First-principles data

formula & theory & q$_{Hirshfeld}$(Si) in the product [e] & q$_{Hirshfeld}$(Ge) in the product [e] \\
\hline
insertion reaction SiCl(CH$_{3}$)$_{3}$ + GeH$_{2}$ → CH$_{3}$GeH$_{2}$SiCl(CH$_{3}$)CH$_{3}$ in the gas phase & ωB97X-D3(BJ) & 0.29 & 0.20 \\